Simulation summary

r²SCAN with spin–orbit coupling gives Cu2ZrSeS2 (C2/m, no. 12) (remark: The undoped crystal's own electrons and holes change the coefficient by 10 μV/K or more up to 10¹⁸ per cm³ at 600 K and up to 10¹⁹ at 900 K, and the second set's often at heavier doping and lower temperature too. Those values hang on the gap, and on giving electrons and holes the same relaxation time. r2SCAN usually makes a gap too narrow. HSE06 gives these bands a gap of 1.23 eV) an intrinsic electrical conductivity in the most conductive direction divided by the relaxation time at room temperature of 7.2e-06 ×10¹⁸ per Ω m s and an undoped electrical conductivity over relaxation time along the second principal axis at room temperature of 2e-06 ×10¹⁸ per Ω m s.
r²SCAN with HSE06 band edges gives a W dopant on a Ta site in natrotantite (Na2Ta4O11) (6b (0, 0, 0)) a zero-phonon line energy E_ZPL for capture of a hole by the defect with charge 0 of 4.07 eV, a Franck–Condon relaxation energy on hole trapping by the 0 charge state of 0.86 eV, a mean phonon energy of the q → q + 1 hole-capture transition with q = 0 of 92 meV, a Huang–Rhys factor S (lower bound, hole capture, q = 0) of 9.3, a classical hole capture barrier from the configuration coordinate diagram (initial charge 0) of 3.00 eV and a PL peak position for radiative hole capture by the 0 charge state of 3.21 eV.
r²SCAN predicts that NiAuIn2 (Imm2) has an Au NQCC (absolute value) of 168 MHz and a frequency of the uppermost Au NQR line of 95.0 MHz.
r²SCAN with HSE06 band edges predicts that interstitial H in Ba4TiN4 (P-1) (in equilibrium with the phases into which the crystal would decompose) has a defect formation energy E^f for a mid-gap Fermi level of 0.22 eV.
r²SCAN predicts that TiCoNiSi (F-43m, no. 216) (remark: With all its spins parallel, the crystal lies 52 meV per spin above this order in r2SCAN, which is far more than in the model. So its spins don't follow the model, and none of these values can be relied on) has a Néel temperature of 134 K, a Curie–Weiss temperature of 51 K, a bandwidth of spin-wave excitations of 93 meV and a maximum spin-wave velocity of 36 km s⁻¹.
r²SCAN+rVV10 gives orthorhombic YBO3(100)/stannite-type Ag2ZnSnS4(103) an interface separation energy of 0.94 J/m^2 and an interfacial dipole of -1.13 eV.
r²SCAN with HSE06 band edges gives V on Mg's site in SrMg3TiN4 (I41/a) (site 16f at 0.02 0.41 0.06, in the growth that favours it most) a defect formation energy E^f for a mid-gap Fermi level of 0.27 eV.
r²SCAN with spin–orbit coupling predicts that MnInAlS4 (I-4) has a Mn orbital moment for magnetization along [1 −0.01 −0.02] of 0.004 Bohr magnetons and a Mn orbital moment for magnetization along [0.07 1 0.90] of 0.005 Bohr magnetons.
r²SCAN predicts that RbFeIrAs2 (I-4m2, no. 119) has a principal EFG component Vzz at the Ir site of 12.1 ×10²¹ V/m², an electric field gradient asymmetry η at the iridium nucleus of 0.01, an Ir NQCC (absolute value) of 239 MHz and a frequency of the uppermost Ir NQR line of 119 MHz.
r²SCAN with spin–orbit coupling predicts that Ni2IrGa (P4/mmm, no. 123) has a m_orb(Ni) for M ∥ c of 0.028 Bohr magnetons, a Ni orbital moment for magnetization along the a axis of 0.010 Bohr magnetons and an Ir orbital moment for magnetization along the a axis of 0.022 Bohr magnetons.
r²SCAN with spin–orbit coupling predicts that Mg3MnSe4 (P-43m, no. 215) has a Mn orbital moment for magnetization along the a axis of 0.011 Bohr magnetons and a Mn orbital moment for magnetization along the b axis of 0.011 Bohr magnetons.
r²SCAN with HSE06 band edges predicts that V vacancy in Ba2VN3 (Cmce) (remark: further charges may be stable) has a (+1/-1) transition level above the valence band of 1.57 eV, a (+1/-1) transition level below the conduction band of 0.83 eV, a (-1/-2) double acceptor level above the valence band of 2.08 eV and a (-1/-2) double acceptor level below the conduction band of 0.32 eV.
r²SCAN predicts that Ba2Au6Si3 (P-62m, no. 189) has an electric field gradient asymmetry η at the silicon nucleus of 0.55.
r²SCAN with HSE06 band edges predicts that a Ca dopant on a Na site in O3-NaRhO2 (R-3m, no. 166) (at the chemical potential limit most favorable to the defect) (remark: further charges may be stable) has an energy of formation for net charge +1 with the electron chemical potential at the VBM of -0.82 eV.
r²SCAN gives a neutral Rh vacancy defect in double perovskite La2ZnRhO6 (μ_Rh at the Rh-rich limit) an energy of formation with atoms fixed at their unrelaxed positions of 7.86 eV.
GW (G0W0 from r²SCAN) predicts that double perovskite LiLa2NbO6 has a computed electronic band gap of 5.43 eV.
r²SCAN predicts that the 197Au Mössbauer spectrum of Ti3AuZn2 (P4/mmm) has an Au quadrupole splitting of -1.84 mm/s, a principal EFG component Vzz at the Au site of -17.4 ×10²¹ V/m² and an electric field gradient asymmetry η at the gold nucleus of 0.00.
r²SCAN with HSE06 band edges gives In on Zn's site in wurtzite ZnO (P63mc) (in the growth that favours it most) (remark: further charges may be stable) an energy of formation for net charge 0 with the electron chemical potential at the VBM of 0.51 eV.
r²SCAN gives Ca3IrZn2 (Pnma, no. 62) a principal EFG component Vzz at the Ir site of 12.5 ×10²¹ V/m², an electric field gradient asymmetry η at the iridium nucleus of 0.50, an Ir NQCC (absolute value) of 247 MHz and a frequency of the uppermost Ir NQR line of 129 MHz.
r²SCAN+rVV10 predicts that BaGa2Se4 (I422) has a root-mean-square displacement of Ba along one axis at 298 K of 0.118 Å, a root-mean-square displacement of Ga along one axis at 298 K of 0.110 Å and a root-mean-square displacement of Se along one axis at 298 K of 0.114 Å.
HSE06+D3 predicts that beta-iron selenide (P4/nmm, no. 129) (remark: D3 may have made this false; it relaxed far from the starting structure) has a computed electronic band gap of 1.85 eV.
r²SCAN gives Pt2CuZn5 (I4/mmm) a principal EFG component Vzz at the Pt site of -2.58 ×10²¹ V/m² and an electric field gradient asymmetry η at the platinum nucleus of 0.00.
HSE06 with spin–orbit coupling gives perovskite calcium zirconium sulfide (Pnma, no. 62) an undoped thermopower at 900 K with ∇T along a of -661 uV/K, a b-axis Seebeck coefficient αb (undoped, T = 900 K) of 186 uV/K and an undoped thermopower at 900 K with ∇T along c of -356 uV/K.
r²SCAN+rVV10 predicts that CdBeTe2 (Cm, no. 8) has a root-mean-square displacement of Cd along one axis at 298 K of 0.133 Å, a root-mean-square displacement of Be along one axis at 298 K of 0.117 Å and a root-mean-square displacement of Te along one axis at 298 K of 0.107 Å.